Calculated properties

- Rh (metallic rhodium) (Fm3̄m), freestanding 1.21-nm-thick (110)-oriented thin film, slab of 9 atomic layers, ordered Cl adlayer (9.8 atoms/nm²) on the top surface, 300 K, transport along [11̄0]: RPBE on rescaled r2SCAN geometries (remark: not checked against measurements; functionals differ widely on its moments; the adsorbed atoms are so close that they probably repel and overlap) G_ball/W 25.0 G₀/nm, ballistic conductance per unit cross-sectional area 1.58 ×10¹⁵ S/m², ballistic conductance per unit area relative to bulk 0.699, CRTA conductivity divided by the bulk value at identical τ 0.517, ballistic conductance normalised by that of the bare film for the same transport direction 0.942
- Ta (tantalum metal) (Im3̄m), freestanding 0.66-nm-thick (100)-oriented thin film, 4 monolayers, 300 K, transport along [001]: PBEsol + non-self-consistent spin-orbit coupling on rescaled r2SCAN geometries (remark: not checked against measurements) G_ball/W 7.49 G₀/nm, ballistic conductance per unit cross-sectional area 0.883 ×10¹⁵ S/m², ballistic conductance per unit area relative to bulk 0.474, CRTA conductivity divided by the bulk value at identical τ 0.240